1. ordered Sr0.5Ca0.5PbS3 [I-42m, #121]: SevenNet-l3i5 (machine-learned potential) mean atomic volume 28 Å³/atom
2. chromium molybdenum oxide (CrMoO6) [P4/mmm, #123], P = 7.5 GPa: PET-OMat-S (machine-learned potential) mean atomic volume 13 Å³/atom
3. Ta2NbW3 [Cmmm]: PET-OMAD-S (machine-learned potential) mean atomic volume 17 Å³/atom
4. Bi1 Sb1 Te2 [P3m1, #156], -3.6% biaxial strain parallel to (0001): MACE-MPA-0+D3(BJ) (machine-learned potential) mean atomic volume 32 Å³/atom